Relaxed structures from a DFT study of interstitial Pt in B4C (Cm)

They can include metastable forms and reference structures, such as a clean host or a free molecule. Learned potentials proposed many of the starting structures, and made any amorphous part.

A periodic cell (B252C63Pt), relaxed in r2SCAN:
316
Lattice="1.4589 0 13.2618 -10.6971 -8.391 -4.4211 10.6971 -8.391 4.4211" pbc="T T T"
B -8.244 -9.074 -3.11
B -8.358 -7.379 -3.051
B -5.306 -9.74 -2.134
B -5.374 -7.013 -2.145
B -4.46 -11.188 -1.63
B -8.917 -8.335 -1.621
B -4.501 -5.591 -1.631
B -6.247 -11.188 -1.531
B -6.294 -5.587 -1.516
C -5.208 -8.376 -1.302
B -6.579 -8.41 -0.898
B -2.226 -5.596 -0.852
B -2.198 -11.188 -0.844
C -7.92 -8.387 -0.364
C -3.53 -11.188 -0.326
C -3.559 -5.593 -0.335
B -0.027 -16.758 -0.003
C -2.638 -13.985 -0.019
B -0.003 -11.188 -0.002
B -4.363 -8.383 0.016
C -2.639 -8.392 -0.019
B -0.026 -5.618 -0.003
C -2.653 -2.797 -0.026
B 0.838 -15.312 0.525
B 0.871 -12.619 0.522
B -3.498 -12.549 0.531
B -3.497 -9.828 0.532
B 0.871 -9.758 0.522
B -7.871 -9.745 0.521
B 0.838 -7.065 0.524
B -7.87 -7.033 0.516
B -3.504 -6.951 0.534
B -3.516 -4.233 0.525
B 0.789 -4.165 0.504
B 0.791 -1.428 0.504
B -2.007 -14.878 1.349
B 2.381 -12.086 1.343
B -6.364 -10.286 1.347
B 2.381 -10.29 1.343
B -2.008 -7.498 1.349
B -6.368 -6.496 1.342
B 2.458 -4.917 1.307
B -2.016 -3.698 1.349
B -2.016 -1.896 1.35
B -0.598 -15.848 1.431
B -1.995 -13.084 1.351
B -0.572 -12.096 1.433
B -0.573 -10.28 1.433
B -4.943 -9.301 1.436
B -1.994 -9.292 1.351
B -4.947 -7.484 1.44
B 2.339 -6.609 1.371
B -0.597 -6.529 1.43
B -0.608 -4.705 1.441
B -0.607 -0.889 1.44
Pt 2.377 -2.803 1.551
B 0.899 -15.316 2.283
B -3.431 -12.561 2.278
B 0.943 -12.602 2.271
B 5.324 -12.557 2.272
B -7.8 -9.762 2.276
B -3.431 -9.815 2.278
B 0.943 -9.774 2.271
B 5.324 -9.819 2.272
B 0.898 -7.061 2.283
B -7.804 -7.02 2.269
B -3.436 -6.97 2.281
B 5.323 -6.972 2.276
B -3.45 -4.22 2.274
B 0.845 -4.232 2.332
B 5.392 -4.245 2.287
B 0.849 -1.362 2.331
B -2.561 -13.983 2.796
B 1.82 -11.188 2.789
B -2.561 -8.393 2.796
B 6.196 -8.394 2.79
B 1.78 -5.651 2.8
B -2.59 -2.797 2.792
B 0.023 -11.188 2.898
B -4.355 -8.396 2.909
B 4.403 -8.4 2.905
B -0.013 -5.637 2.919
C 1.062 -13.957 3.113
C -3.303 -11.188 3.105
C 5.449 -11.188 3.099
C -7.673 -8.391 3.101
C 1.062 -8.42 3.113
C -3.309 -5.594 3.103
C 5.489 -5.609 3.119
C 0.995 -2.795 3.233
B 4.118 -5.575 3.522
B -0.278 -13.968 3.589
B -4.644 -11.188 3.586
B 4.106 -11.188 3.573
B -9.017 -8.391 3.576
B -0.278 -8.408 3.588
B 8.471 -8.389 3.569
B -4.652 -5.598 3.577
B -0.347 -2.799 3.636
C -1.617 -13.986 4.087
C -5.982 -11.188 4.089
C 2.768 -11.188 4.081
C -1.617 -8.39 4.087
C 7.138 -8.392 4.086
C -5.989 -5.595 4.082
C 2.777 -5.598 4.056
C -1.685 -2.797 4.102
B 1.947 -13.984 4.421
C 3.679 -13.985 4.394
B -2.431 -11.188 4.423
C -0.695 -11.188 4.388
B 6.311 -11.188 4.421
B -6.806 -8.394 4.425
C -5.076 -8.391 4.4
B 1.947 -8.393 4.421
C 3.679 -8.391 4.394
B -2.446 -5.598 4.428
C -0.717 -5.606 4.404
B 6.334 -5.603 4.437
C 3.699 -2.797 4.4
B 1.944 -2.797 4.478
B -1.557 -12.623 4.943
B 2.818 -12.549 4.943
B -1.557 -9.754 4.943
B 2.818 -9.827 4.944
B 7.181 -9.752 4.946
B -5.935 -6.956 4.946
B 2.827 -6.952 4.937
B 2.826 -4.24 4.942
B -5.934 -9.83 4.956
B -1.569 -7.034 4.95
B 7.193 -7.035 4.955
B -1.58 -4.162 4.955
B -0.052 -15.883 5.761
B 1.377 -14.899 5.848
B 4.324 -13.087 5.761
B -0.038 -12.088 5.751
B -0.038 -10.287 5.751
B -4.427 -9.294 5.773
B 4.324 -9.289 5.761
B -4.43 -7.494 5.766
B 1.377 -7.478 5.848
B 4.329 -7.488 5.763
B -0.052 -6.493 5.761
B -0.055 -4.69 5.766
B 4.334 -3.698 5.768
B -0.055 -0.904 5.766
B 1.378 -13.079 5.851
B -2.995 -12.097 5.859
B 5.737 -12.097 5.851
B -2.995 -10.279 5.859
B 5.737 -10.28 5.851
B -7.379 -9.305 5.859
B 1.379 -9.297 5.851
B -7.377 -7.485 5.853
B -3.009 -6.508 5.861
B 5.75 -6.502 5.861
B -3.013 -4.693 5.864
B 5.753 -4.685 5.857
B 1.38 -3.711 5.872
B 1.379 -1.883 5.873
B -1.466 -12.609 6.686
B 2.892 -12.564 6.692
B -5.865 -9.826 6.71
B -1.467 -9.766 6.686
B 2.892 -9.812 6.691
B 7.247 -9.765 6.695
B -5.864 -6.969 6.695
B -1.482 -7.016 6.694
B 2.893 -6.965 6.69
B 7.261 -7.015 6.702
B -1.492 -4.173 6.697
B 2.898 -4.222 6.697
B 3.765 -13.986 7.208
B -0.587 -11.188 7.196
B -4.988 -8.391 7.212
B 3.765 -8.39 7.208
B -0.612 -5.594 7.21
B 3.771 -2.797 7.218
B 1.973 -13.988 7.321
B -2.367 -11.188 7.315
B 6.324 -11.188 7.321
B -6.791 -8.386 7.324
B 1.973 -8.389 7.321
B 10.684 -8.349 7.34
B -2.41 -5.597 7.33
B 6.342 -5.59 7.33
B 1.975 -2.797 7.332
C -1.325 -13.98 7.508
C -5.726 -11.188 7.541
C 3.027 -11.188 7.515
C -1.325 -8.395 7.508
C 7.388 -8.39 7.524
C -5.736 -5.592 7.521
C 3.024 -5.594 7.522
C -1.362 -2.797 7.514
B 1.686 -11.188 7.991
B -2.671 -8.36 7.959
B 6.045 -8.387 7.998
B 1.68 -5.594 7.997
C 0.349 -11.188 8.496
C -4.002 -8.36 8.471
C 4.708 -8.391 8.503
C 0.339 -5.595 8.496
B -0.473 -13.985 8.836
C 1.256 -13.989 8.814
B -4.779 -11.189 8.819
C -3.056 -11.188 8.799
B 3.888 -11.188 8.841
C 5.617 -11.188 8.818
C -7.536 -8.355 8.809
B -0.474 -8.392 8.836
C 1.256 -8.387 8.814
B 8.252 -8.387 8.849
C 9.98 -8.38 8.825
B -4.864 -5.588 8.841
C -3.132 -5.591 8.819
B 3.891 -5.592 8.846
C 5.621 -5.594 8.821
B -0.491 -2.797 8.832
C 1.244 -2.797 8.811
B -3.897 -12.639 9.319
B -3.899 -9.738 9.321
B 0.391 -15.423 9.362
B 0.401 -12.55 9.358
B 4.76 -12.625 9.365
B 0.4 -9.826 9.358
B 4.76 -9.751 9.366
B 9.117 -9.824 9.376
B -3.99 -7.026 9.365
B 0.391 -6.954 9.362
B 4.761 -7.03 9.367
B 9.128 -6.951 9.371
B -3.988 -4.154 9.364
B 0.381 -4.234 9.356
B 4.762 -4.155 9.377
B 0.381 -1.36 9.356
B 1.9 -14.888 10.182
B 1.903 -13.088 10.18
B -2.424 -12.082 10.181
B 6.267 -12.089 10.188
B -2.425 -10.294 10.181
B 6.267 -10.287 10.188
B -5.277 -9.953 10.234
B 1.903 -9.288 10.179
B 1.9 -7.488 10.183
B -2.481 -6.493 10.183
B 6.267 -6.491 10.187
B -2.483 -4.692 10.182
B 6.269 -4.691 10.194
B 1.89 -3.698 10.177
B 1.89 -1.896 10.177
B -1.054 -14.892 10.268
B -1.032 -13.077 10.269
B 3.319 -12.097 10.273
B 3.319 -10.28 10.273
B -1.032 -9.299 10.268
B 7.684 -9.293 10.285
B -1.054 -7.485 10.268
B 7.687 -7.477 10.281
B -5.436 -6.474 10.28
B 3.32 -6.501 10.274
B 3.317 -4.681 10.28
B -1.066 -3.706 10.261
B -1.066 -1.888 10.261
B 0.458 -15.404 11.109
B 0.471 -12.562 11.107
B 4.832 -12.61 11.115
B 0.471 -9.814 11.106
B 4.831 -9.766 11.115
B 9.205 -9.811 11.117
B 0.458 -6.971 11.109
B 4.834 -7.016 11.116
B 9.215 -6.968 11.115
B 0.444 -4.222 11.1
B 4.832 -4.159 11.131
B 0.443 -1.372 11.1
B 1.336 -13.982 11.624
B 5.707 -11.188 11.633
B 1.336 -8.395 11.623
B 10.085 -8.391 11.631
B 5.709 -5.594 11.633
B 1.303 -2.797 11.589
B -0.458 -13.983 11.742
B 3.911 -11.188 11.744
B -0.458 -8.394 11.742
B 3.906 -5.6 11.744
B -0.48 -2.797 11.729
B 8.287 -8.389 11.751
C 0.599 -11.188 11.93
C 4.961 -8.393 11.942
C 0.574 -5.598 11.933
B 3.617 -13.981 12.413
B 7.995 -11.188 12.414
B 3.616 -8.395 12.412
B 8.026 -5.627 12.38
B 3.675 -2.798 12.656
C 2.211 -2.797 12.849
C 2.275 -13.97 12.914
C 6.658 -11.188 12.921
C 2.275 -8.407 12.914
C 11.036 -8.39 12.917
C 6.695 -5.627 12.892
C 3.19 -11.188 13.236
C 7.565 -8.394 13.24
C 3.161 -5.631 13.23
B 5.833 -8.398 13.262
B 6.709 -9.832 13.786
B 6.707 -6.96 13.786
B 8.214 -9.294 14.602
B 8.216 -7.492 14.604
B 5.269 -13.064 14.695
B 5.269 -9.314 14.695
B 5.26 -7.513 14.701
B 5.422 -4.037 14.652
C 11.271 -8.386 16.354

A periodic cell (B252C63Pt, charge +1, net moment 1 μB), relaxed in r2SCAN with forces of up to 0.14 eV/Å left:
316
Lattice="1.4589 0 13.2618 -10.6971 -8.391 -4.4211 10.6971 -8.391 4.4211" pbc="T T T"
B -8.298 -9.078 -3.112
B -8.35 -7.378 -3.047
B -5.303 -9.738 -2.136
B -5.374 -7.009 -2.146
B -4.466 -11.188 -1.632
B -8.919 -8.325 -1.612
B -4.502 -5.589 -1.631
B -6.235 -11.188 -1.495
B -6.295 -5.584 -1.516
C -5.217 -8.372 -1.305
B -6.577 -8.387 -0.863
B -2.233 -5.599 -0.86
B -2.199 -11.188 -0.844
C -7.926 -8.386 -0.358
C -3.534 -11.188 -0.33
C -3.562 -5.594 -0.335
B -0.037 -16.747 -0.01
C -2.642 -13.982 -0.021
B -4.365 -8.385 0.014
C -2.642 -8.394 -0.022
B -0.038 -5.629 -0.009
C -2.65 -2.797 -0.026
B 0.839 -15.309 0.521
B 0.87 -12.618 0.522
B -3.501 -12.548 0.53
B -3.501 -9.829 0.53
B 0.87 -9.759 0.522
B -7.877 -9.745 0.524
B 0.839 -7.067 0.521
B -7.874 -7.027 0.52
B -3.506 -6.952 0.531
B -3.513 -4.234 0.524
B 0.804 -4.186 0.497
B 0.803 -1.408 0.497
B -2.01 -14.875 1.346
B -1.997 -13.082 1.349
B 2.38 -12.086 1.343
B 2.38 -10.29 1.343
B -1.997 -9.295 1.349
B -2.011 -7.501 1.346
B -6.369 -6.495 1.342
B 2.4 -4.909 1.307
B -2.011 -3.698 1.345
B -2.011 -1.896 1.345
B -0.598 -15.841 1.43
B -0.574 -12.096 1.431
B -6.368 -10.285 1.353
B -0.575 -10.281 1.431
B -4.947 -9.3 1.437
B -4.95 -7.483 1.438
B 2.346 -6.609 1.374
B -0.598 -6.535 1.43
B -0.604 -4.708 1.433
B -0.604 -0.886 1.432
Pt 2.508 -2.8 1.663
B 0.898 -15.311 2.285
B -3.434 -12.56 2.278
B 0.94 -12.601 2.271
B 5.325 -12.556 2.273
B -7.805 -9.761 2.277
B -3.434 -9.816 2.278
B 0.941 -9.775 2.271
B 5.324 -9.82 2.273
B 0.897 -7.065 2.285
B -7.806 -7.017 2.27
B -3.437 -6.97 2.279
B 5.323 -6.976 2.275
B 0.859 -4.252 2.31
B -3.443 -4.221 2.274
B 5.393 -4.247 2.284
B 0.86 -1.342 2.31
B -2.563 -13.982 2.795
B 1.818 -11.188 2.789
B -2.563 -8.394 2.795
B 6.195 -8.396 2.79
B 1.778 -5.661 2.809
B -2.58 -2.797 2.789
B 0.02 -11.188 2.898
B -4.357 -8.394 2.907
B 4.402 -8.402 2.905
B -0.017 -5.644 2.919
C 1.059 -13.955 3.113
C -3.307 -11.188 3.104
C 5.45 -11.188 3.101
C -7.677 -8.39 3.099
C 1.059 -8.421 3.113
C -3.308 -5.595 3.101
C 5.479 -5.612 3.116
C 1.029 -2.796 3.173
B -0.281 -13.959 3.593
B -4.648 -11.188 3.584
B 4.106 -11.188 3.574
B -9.02 -8.386 3.576
B -0.281 -8.416 3.593
B 8.464 -8.385 3.561
B -4.651 -5.595 3.575
B 4.12 -5.598 3.558
B -0.333 -2.799 3.569
C -1.621 -13.985 4.086
C -5.987 -11.188 4.089
C 2.767 -11.188 4.079
C -1.62 -8.391 4.086
C 7.135 -8.392 4.086
C -5.988 -5.594 4.08
C 2.771 -5.599 4.063
C -1.651 -2.798 4.09
B 1.945 -13.98 4.421
C 3.678 -13.982 4.394
B -2.434 -11.188 4.422
C -0.699 -11.188 4.389
B 6.315 -11.188 4.421
B -6.809 -8.392 4.421
C -5.079 -8.391 4.397
B 1.945 -8.396 4.421
C 3.678 -8.394 4.394
B -2.445 -5.598 4.426
C -0.717 -5.606 4.403
B 6.332 -5.601 4.435
C 3.705 -2.797 4.416
B 1.936 -2.797 4.474
B -1.56 -12.622 4.943
B 2.818 -12.547 4.944
B -1.56 -9.754 4.943
B 2.818 -9.829 4.944
B 7.184 -9.752 4.945
B -5.938 -6.954 4.942
B -1.569 -7.035 4.949
B 2.823 -6.958 4.94
B -1.572 -4.163 4.95
B 2.82 -4.24 4.945
B -5.937 -9.828 4.951
B 7.191 -7.034 4.952
B -0.052 -15.881 5.762
B 1.375 -14.894 5.849
B 4.325 -13.085 5.762
B -0.043 -12.088 5.754
B -0.044 -10.288 5.754
B -4.428 -9.291 5.769
B 4.325 -9.291 5.762
B -4.431 -7.49 5.763
B 1.374 -7.482 5.849
B 4.327 -7.49 5.763
B -0.051 -6.495 5.762
B -0.055 -4.694 5.765
B 4.329 -3.7 5.774
B -0.055 -0.9 5.765
B 1.376 -13.076 5.852
B -3 -12.098 5.856
B 5.742 -12.097 5.852
B -3 -10.278 5.856
B 5.741 -10.28 5.852
B -7.382 -9.3 5.855
B 1.377 -9.301 5.852
B -7.38 -7.481 5.85
B -3.01 -6.506 5.858
B 5.748 -6.502 5.859
B -3.01 -4.689 5.859
B 5.75 -4.685 5.858
B 1.372 -3.711 5.868
B 1.371 -1.883 5.868
B -1.473 -12.61 6.686
B 2.892 -12.562 6.692
B -5.866 -9.813 6.702
B -1.474 -9.766 6.686
B 2.892 -9.814 6.692
B 7.253 -9.763 6.695
B -5.865 -6.964 6.692
B -1.482 -7.015 6.692
B 2.89 -6.968 6.691
B 7.26 -7.014 6.7
B -1.49 -4.172 6.694
B 2.892 -4.223 6.698
B 3.765 -13.985 7.209
B -0.597 -11.188 7.201
B -4.989 -8.385 7.209
B 3.765 -8.391 7.209
B -0.612 -5.594 7.21
B 3.764 -2.797 7.22
B 1.971 -13.986 7.321
B -2.384 -11.188 7.312
B 6.33 -11.188 7.323
B -6.793 -8.38 7.319
B 1.971 -8.391 7.321
B 10.68 -8.341 7.34
B -2.41 -5.594 7.327
B 6.34 -5.592 7.328
B 1.97 -2.797 7.333
C -1.324 -13.981 7.506
C -5.729 -11.188 7.526
C 3.026 -11.188 7.516
C -1.324 -8.394 7.506
C 7.389 -8.39 7.522
C -5.734 -5.591 7.52
C 3.019 -5.595 7.52
C -1.358 -2.797 7.514
B 1.684 -11.188 7.989
B -2.669 -8.35 7.953
B 6.046 -8.39 7.996
B 1.677 -5.599 7.997
C 0.346 -11.188 8.495
C -4.001 -8.352 8.466
C 4.709 -8.392 8.501
C 0.337 -5.595 8.498
B -0.474 -13.984 8.834
C 1.255 -13.987 8.813
B -4.84 -11.188 8.834
C -3.075 -11.188 8.805
B 3.889 -11.188 8.84
C 5.619 -11.188 8.817
C -7.551 -8.358 8.797
B -0.474 -8.392 8.834
C 1.255 -8.389 8.813
B 8.252 -8.388 8.846
C 9.98 -8.379 8.824
B -4.863 -5.584 8.84
C -3.13 -5.588 8.818
B 3.888 -5.594 8.842
C 5.618 -5.594 8.818
B -0.49 -2.797 8.835
C 1.244 -2.797 8.815
B -3.894 -12.647 9.31
B -3.895 -9.729 9.31
B 0.389 -15.421 9.361
B 4.76 -12.624 9.364
B 0.4 -12.549 9.357
B 0.399 -9.827 9.357
B 4.761 -9.752 9.364
B 9.126 -9.823 9.37
B -3.988 -7.019 9.363
B 0.39 -6.955 9.361
B 4.759 -7.032 9.363
B 9.127 -6.951 9.37
B -3.987 -4.151 9.364
B 0.382 -4.235 9.359
B 4.76 -4.157 9.372
B 0.382 -1.36 9.359
B 1.898 -14.885 10.181
B 1.902 -13.086 10.179
B -2.427 -12.081 10.178
B 6.269 -12.089 10.186
B -2.427 -10.296 10.178
B 6.268 -10.288 10.186
B -5.274 -9.884 10.21
B 1.902 -9.29 10.179
B 1.898 -7.491 10.181
B -2.48 -6.491 10.183
B 6.266 -6.494 10.183
B -2.482 -4.69 10.184
B 6.269 -4.694 10.19
B 1.89 -3.699 10.181
B 1.89 -1.896 10.181
B -1.055 -14.89 10.266
B -1.034 -13.076 10.265
B 3.319 -12.097 10.272
B 3.319 -10.28 10.273
B -1.034 -9.3 10.265
B 7.687 -9.297 10.28
B -1.056 -7.486 10.267
B 7.687 -7.479 10.279
B -5.433 -6.471 10.278
B 3.317 -6.505 10.271
B 3.315 -4.685 10.276
B -1.063 -3.705 10.265
B -1.064 -1.889 10.265
B 0.456 -15.401 11.106
B 0.468 -12.56 11.106
B 4.833 -12.609 11.113
B 0.468 -9.816 11.106
B 4.833 -9.767 11.113
B 9.207 -9.813 11.115
B 0.456 -6.975 11.107
B 4.832 -7.021 11.113
B 9.214 -6.97 11.113
B 0.447 -4.222 11.105
B 4.831 -4.173 11.122
B 0.447 -1.371 11.105
B 1.334 -13.98 11.623
B 5.709 -11.188 11.631
B 1.334 -8.396 11.623
B 10.085 -8.392 11.632
B 5.708 -5.6 11.63
B 1.311 -2.797 11.605
B -0.461 -13.981 11.741
B 3.912 -11.188 11.744
B -0.46 -8.395 11.741
B 8.286 -8.392 11.749
B 3.904 -5.606 11.739
B -0.476 -2.797 11.736
C 0.597 -11.188 11.931
C 4.963 -8.394 11.941
C 0.569 -5.602 11.929
B 3.617 -13.971 12.407
B 7.997 -11.188 12.411
B 3.617 -8.405 12.407
B 8.028 -5.636 12.374
B 3.637 -2.797 12.505
C 2.276 -13.97 12.913
C 6.66 -11.188 12.919
C 2.276 -8.407 12.913
C 11.034 -8.391 12.919
C 6.696 -5.634 12.887
C 2.234 -2.797 12.89
C 3.19 -11.188 13.236
C 7.566 -8.398 13.239
C 3.146 -5.628 13.217
B 1.455 -11.188 13.259
B 5.834 -8.402 13.261
B 6.71 -9.835 13.785
B 6.709 -6.966 13.784
B 8.215 -9.296 14.604
B 8.217 -7.494 14.604
B 5.422 -4.103 14.628
B 5.268 -13.061 14.694
B 5.268 -9.315 14.694
B 5.263 -7.515 14.7
C 11.266 -8.383 16.35

A periodic cell (B252C63Pt, charge -2), relaxed in r2SCAN:
316
Lattice="1.4589 0 13.2618 -10.6971 -8.391 -4.4211 10.6971 -8.391 4.4211" pbc="T T T"
B -8.43 -9.13 -3.104
B -8.386 -7.401 -3.069
B -6.73 -9.521 -2.752
B -5.187 -12.687 -2.077
B -5.188 -9.689 -2.078
B -5.34 -7.027 -2.134
B -4.406 -11.188 -1.638
B -8.957 -8.342 -1.593
B -4.498 -5.589 -1.635
B -6.291 -5.595 -1.52
B -6.165 -11.19 -1.436
B -6.598 -8.592 -1.353
C -5.111 -8.34 -1.279
B -2.24 -5.599 -0.852
B -2.182 -11.187 -0.832
C -7.854 -8.397 -0.438
C -3.504 -11.187 -0.304
C -3.566 -5.591 -0.326
C -2.632 -13.987 -0.001
B -0.004 -11.187 -0.002
B -4.369 -8.361 0.039
C -2.632 -8.388 -0.001
B -0.069 -5.618 -0.01
C -2.658 -2.796 -0.032
B 0.817 -15.316 0.518
B -3.493 -12.557 0.542
B 0.867 -12.618 0.522
B -3.493 -9.818 0.543
B 0.867 -9.757 0.522
B -7.849 -9.727 0.474
B -7.833 -7.073 0.464
B 0.817 -7.059 0.518
B -3.498 -6.949 0.55
B -3.521 -4.231 0.525
B 0.758 -4.167 0.495
B 0.758 -1.425 0.494
B 2.38 -12.086 1.343
B -6.362 -10.281 1.35
B 2.38 -10.288 1.343
B -6.363 -6.501 1.329
B 2.267 -4.853 1.32
B -2.021 -3.698 1.34
B -2.022 -1.895 1.341
B -0.617 -15.85 1.431
B -2.008 -14.879 1.36
B -1.991 -13.088 1.362
B -0.574 -12.095 1.437
B -0.574 -10.279 1.437
B -4.943 -9.295 1.444
B -1.991 -9.287 1.363
B -2.008 -7.496 1.36
B 2.311 -6.582 1.352
B -0.617 -6.525 1.431
B -0.63 -4.709 1.43
Pt 2.904 -2.795 1.382
B -0.629 -0.884 1.43
B -4.943 -7.478 1.452
B 3.967 -4.459 1.674
B -7.804 -9.761 2.248
B -7.798 -7.028 2.242
B 0.88 -15.327 2.277
B -3.43 -12.565 2.287
B 0.941 -12.603 2.272
B 5.323 -12.559 2.272
B -3.429 -9.81 2.287
B 0.941 -9.771 2.271
B 5.324 -9.816 2.272
B -3.432 -6.967 2.29
B 0.88 -7.047 2.277
B 5.356 -6.957 2.287
B -3.447 -4.217 2.275
B 0.876 -4.219 2.27
B 0.878 -1.374 2.269
B -2.557 -13.986 2.806
B 1.818 -11.187 2.789
B -2.557 -8.389 2.807
B 6.199 -8.395 2.787
B 1.74 -5.642 2.828
B -2.569 -2.796 2.787
B 0.02 -11.187 2.903
B -4.353 -8.39 2.916
B 4.406 -8.39 2.901
B -0.028 -5.623 2.91
C 1.059 -13.961 3.106
C -3.308 -11.187 3.111
C 5.446 -11.187 3.099
C -7.673 -8.391 3.088
C 1.059 -8.413 3.106
C -3.308 -5.588 3.107
C 5.586 -5.645 3.142
B 4.099 -5.394 3.069
C 1.069 -2.795 3.091
B -0.277 -13.975 3.59
B -4.657 -11.187 3.57
B 4.102 -11.188 3.571
B -9.016 -8.397 3.557
B -0.278 -8.399 3.59
B 8.457 -8.384 3.569
B -4.655 -5.602 3.568
B -0.271 -2.796 3.569
C 2.843 -5.588 3.984
C -1.614 -13.984 4.098
C -5.992 -11.188 4.084
C 2.765 -11.188 4.078
C -1.614 -8.39 4.098
C 7.131 -8.392 4.095
C -5.992 -5.595 4.074
C -1.613 -2.797 4.073
B 1.958 -13.998 4.41
C 3.688 -13.991 4.385
B -2.443 -11.187 4.431
C -0.707 -11.187 4.399
B 6.308 -11.188 4.422
B -6.811 -8.391 4.414
C -5.078 -8.388 4.402
B 1.958 -8.378 4.41
C 3.688 -8.384 4.385
B 10.628 -8.365 4.411
B -2.448 -5.594 4.431
C -0.726 -5.602 4.396
B 1.972 -2.796 4.413
C 3.74 -2.797 4.422
B 6.328 -5.624 4.461
B 2.818 -12.555 4.937
B -5.942 -9.826 4.948
B 2.818 -9.821 4.937
B 7.176 -9.753 4.946
B -5.94 -6.954 4.942
B 2.864 -6.912 4.885
B 2.848 -4.258 4.896
B -1.566 -4.158 4.941
B -1.567 -12.623 4.955
B -1.567 -9.752 4.955
B -1.57 -7.03 4.955
B 7.199 -7.036 4.971
B -0.048 -4.69 5.749
B -0.048 -0.903 5.749
B -0.051 -15.885 5.755
B 1.391 -14.914 5.824
B 1.376 -13.088 5.844
B 4.323 -13.089 5.757
B -0.051 -12.09 5.765
B -0.052 -10.285 5.765
B -7.389 -9.299 5.847
B -4.439 -9.286 5.775
B 1.376 -9.287 5.845
B 4.324 -9.286 5.757
B -7.384 -7.482 5.843
B -4.437 -7.487 5.772
B 1.391 -7.461 5.824
B 4.335 -7.483 5.75
B -0.05 -6.49 5.755
B 1.39 -3.711 5.822
B 4.335 -3.703 5.77
B 1.39 -1.883 5.822
B -3.012 -12.098 5.863
B 5.736 -12.095 5.854
B -3.013 -10.277 5.863
B 5.736 -10.28 5.854
B -3.011 -6.502 5.863
B 5.754 -6.507 5.872
B -3.006 -4.683 5.856
B 5.754 -4.689 5.865
B -1.489 -12.609 6.702
B 2.89 -12.568 6.684
B -5.88 -9.818 6.698
B -1.489 -9.765 6.702
B 2.89 -9.807 6.684
B 7.25 -9.766 6.696
B -5.877 -6.966 6.693
B -1.482 -7.016 6.697
B 2.9 -6.956 6.663
B 7.265 -7.017 6.712
B -1.485 -4.17 6.685
B 2.893 -4.223 6.67
B 3.763 -13.992 7.196
B -0.613 -11.187 7.214
B -5.005 -8.385 7.218
B 3.763 -8.383 7.196
B -0.608 -5.59 7.201
B 3.759 -2.797 7.206
B 1.975 -13.998 7.305
B -2.422 -11.187 7.329
B 6.334 -11.188 7.324
B -6.813 -8.385 7.319
B 1.975 -8.378 7.305
B 10.67 -8.361 7.331
B -2.408 -5.589 7.324
B 6.345 -5.594 7.337
B 1.969 -2.797 7.301
C -1.348 -13.984 7.521
C -5.748 -11.187 7.492
C 3.025 -11.188 7.51
C -1.346 -8.39 7.521
C 7.389 -8.396 7.528
C -5.744 -5.591 7.524
C 3.025 -5.594 7.509
C -1.362 -2.796 7.507
B 1.682 -11.187 7.978
B -2.684 -8.386 8.024
B 6.043 -8.381 7.989
B 1.682 -5.585 7.978
C 0.349 -11.187 8.493
C 4.706 -8.389 8.496
C -4.028 -8.342 8.476
C 0.343 -5.592 8.488
B -4.792 -11.188 8.75
B -0.467 -13.984 8.831
C 1.261 -13.993 8.803
C -3.16 -11.188 8.833
B 3.889 -11.188 8.836
C 5.62 -11.188 8.816
B -0.467 -8.391 8.831
C 1.261 -8.382 8.803
C 9.971 -8.382 8.817
C -7.582 -8.348 8.796
B -4.867 -5.588 8.845
C -3.128 -5.579 8.815
B 3.886 -5.593 8.835
C 5.619 -5.596 8.823
B -0.491 -2.796 8.825
C 1.24 -2.796 8.795
B 8.25 -8.39 8.852
B 0.381 -4.231 9.347
B 0.381 -1.362 9.348
B 0.393 -15.422 9.354
B -3.902 -12.678 9.39
B 0.409 -12.551 9.354
B 4.761 -12.626 9.361
B 0.409 -9.823 9.354
B 9.131 -9.826 9.362
B -3.901 -9.697 9.389
B 4.761 -9.75 9.361
B -3.983 -7.011 9.366
B 0.394 -6.952 9.353
B 4.757 -7.03 9.363
B 9.126 -6.953 9.376
B -3.989 -4.15 9.363
B 4.755 -4.158 9.369
B 1.899 -14.887 10.175
B 1.908 -13.09 10.174
B -2.407 -12.094 10.178
B 6.268 -12.087 10.186
B -2.407 -10.28 10.177
B 6.268 -10.287 10.186
B 1.908 -9.285 10.175
B 1.899 -7.488 10.175
B -2.474 -6.483 10.173
B 6.26 -6.496 10.193
B -2.483 -4.683 10.176
B 6.257 -4.698 10.197
B 1.887 -3.695 10.171
B 1.887 -1.897 10.171
B -1.05 -14.89 10.26
B -1.019 -13.074 10.26
B 3.321 -12.097 10.268
B 3.321 -10.278 10.268
B -1.018 -9.301 10.26
B 7.691 -9.301 10.277
B -1.05 -7.485 10.26
B 7.686 -7.481 10.284
B -5.443 -6.486 10.287
B 3.313 -6.502 10.264
B 3.308 -4.685 10.268
B -1.065 -3.701 10.253
B -1.065 -1.891 10.253
B 0.455 -15.402 11.1
B 0.477 -12.563 11.102
B 4.831 -12.61 11.113
B 0.477 -9.811 11.103
B 4.83 -9.764 11.113
B 9.212 -9.814 11.106
B 0.455 -6.972 11.099
B 4.82 -7.017 11.115
B 9.215 -6.967 11.118
B 0.443 -4.219 11.092
B 4.816 -4.166 11.119
B 0.442 -1.373 11.091
B 1.336 -13.982 11.617
B 5.705 -11.187 11.63
B 1.336 -8.392 11.617
B 10.089 -8.393 11.622
B 5.691 -5.598 11.639
B 1.312 -2.796 11.597
B -0.458 -13.983 11.744
B 3.909 -11.188 11.741
B -0.458 -8.391 11.744
B 8.289 -8.395 11.745
B 3.885 -5.599 11.74
B -0.478 -2.796 11.722
C 0.608 -11.187 11.922
C 4.953 -8.393 11.945
C 0.552 -5.599 11.913
B 3.612 -13.987 12.425
B 7.995 -11.188 12.413
B 3.611 -8.387 12.424
B 8.012 -5.598 12.444
B 3.672 -2.796 12.684
C 2.266 -13.968 12.914
C 6.656 -11.187 12.915
C 2.266 -8.406 12.914
C 11.04 -8.391 12.909
C 6.668 -5.641 12.898
C 2.203 -2.796 12.879
C 3.189 -11.187 13.237
C 7.569 -8.405 13.236
C 3.116 -5.635 13.218
B 5.83 -8.396 13.267
B 6.708 -9.834 13.784
B 6.713 -6.973 13.787
B 8.215 -9.301 14.598
B 8.222 -7.5 14.594
B 5.269 -13.066 14.696
B 5.269 -9.309 14.696
B 5.253 -7.498 14.708
C 11.248 -8.384 16.334
